## Fr2Li2P2Se6 [C2/m, No. 12]
r2SCAN+rVV10 results
per-atom electron population of the occupied P(3p) states: 3.0
per-atom electron population of the occupied Se(4p) states: 4.7
centre of gravity of the occupied Se 4p states with respect to the top of the valence band: -1.92 eV

## RbAcHgSe3 [P21/m]
r2SCAN+rVV10 results
per-atom electron population of the occupied Rb(4p) states: 6.0
centre of gravity of the occupied Rb 4p states with respect to the top of the valence band: -10.44 eV
per-atom electron population of the occupied Hg(5d) states: 10
centre of gravity of the occupied Hg 5d states with respect to the top of the valence band: -6.51 eV
per-atom electron population of the occupied Ac(6d) states: 1.8
per-atom electron population of the occupied Ac(5f) states: 0.5

## Sc3Ir7Si4 [C2/m, No. 12]
DFT-r2SCAN results
per-atom electron population of the occupied Sc(3d) states: 1.8
DOS-weighted average of E − EF over occupied Sc 3d states: -2.62 eV
per-atom electron population of the occupied Ir(5d) states: 8.1
DOS-weighted average of E − EF over occupied Ir 5d states: -3.31 eV
per-atom electron population of the occupied Si(3p) states: 2.9
DOS-weighted average of E − EF over occupied Si 3p states: -4.57 eV

## TaNbVRh [P4mm]
DFT-r2SCAN results
per-atom electron population of the occupied Rh(4d) states: 8.2
DOS-weighted average of E − EF over occupied Rh 4d states: -3.61 eV

## CuHF3 [P21/c, No. 14]
r2SCAN+U results
per-atom electron population of the occupied Cu(3d) states: 9.1
centre of gravity of the occupied Cu 3d states with respect to the top of the valence band: -2.56 eV
per-atom electron population of the occupied H(1s) states: 0.3
centre of gravity of the occupied H 1s states with respect to the top of the valence band: -6.90 eV
per-atom electron population of the occupied F(2p) states: 5.7
centre of gravity of the occupied F 2p states with respect to the top of the valence band: -2.93 eV

## Ti3GaN [P4/mbm, No. 127]
DFT-r2SCAN results
per-atom electron population of the occupied Ti(3d) states: 2.8
DOS-weighted average of E − EF over occupied Ti 3d states: -2.12 eV
per-atom electron population of the occupied Ga(4s) states: 1.2
DOS-weighted average of E − EF over occupied Ga 4s states: -7.26 eV
per-atom electron population of the occupied Ga(4p) states: 2.7
DOS-weighted average of E − EF over occupied Ga 4p states: -2.65 eV

## Ru2FeSi [Fm-3m]
DFT-r2SCAN results
per-atom electron population of the occupied Ru(4d) states: 7.5
DOS-weighted average of E − EF over occupied Ru 4d states: -2.86 eV
per-atom electron population of the occupied Fe(3d) states: 6.4
DOS-weighted average of E − EF over occupied Fe 3d states: -3.72 eV
per-atom electron population of the occupied Si(3p) states: 2.8
DOS-weighted average of E − EF over occupied Si 3p states: -4.70 eV

## Cs3RbK2H6 [C2/m, No. 12]
r2SCAN+rVV10 results
per-atom electron population of the occupied H(1s) states: 1.6
centre of gravity of the occupied H 1s states with respect to the top of the valence band: -0.63 eV

## Ru3Ir [Pmmn, No. 59]
DFT-r2SCAN results
per-atom electron population of the occupied Ru(4d) states: 7.1
DOS-weighted average of E − EF over occupied Ru 4d states: -3.42 eV
per-atom electron population of the occupied Ir(5d) states: 7.8
DOS-weighted average of E − EF over occupied Ir 5d states: -4.07 eV

## Li2Ta3N5 [C2/m, No. 12]
DFT-r2SCAN results
per-atom electron population of the occupied Ta(5d) states: 2.9
DOS-weighted average of E − EF over occupied Ta 5d states: -5.19 eV
per-atom electron population of the occupied N(2p) states: 4.3
DOS-weighted average of E − EF over occupied N 2p states: -4.95 eV

## Nb4GeC2 [Cmcm, No. 63]
DFT-r2SCAN results
per-atom electron population of the occupied Nb(4d) states: 4.1
DOS-weighted average of E − EF over occupied Nb 4d states: -3.33 eV
per-atom electron population of the occupied Ge(4s) states: 1.2
DOS-weighted average of E − EF over occupied Ge 4s states: -9.96 eV
per-atom electron population of the occupied Ge(4p) states: 2.9
DOS-weighted average of E − EF over occupied Ge 4p states: -3.88 eV

## Ni2AuGa2 [P4/mbm]
DFT-r2SCAN results
per-atom electron population of the occupied Ga(4p) states: 2.5
DOS-weighted average of E − EF over occupied Ga 4p states: -4.33 eV